clean Si(001)-2×1, reaction Si4H10(g) → Si2H5* + Si2H5* (dissociative adsorption; the two halves go to the two atoms of one dimer) at whichever two nearby dimer atoms give the lowest path (bare Si and bare Si), 2.36 nm² cell by r2SCAN+rVV10 → newly formed Si–Si bond length in the product (shorter of two) 2.34 Å, bond length r(Si–Si) in the reaction product (longer of two bonds created) 2.36 Å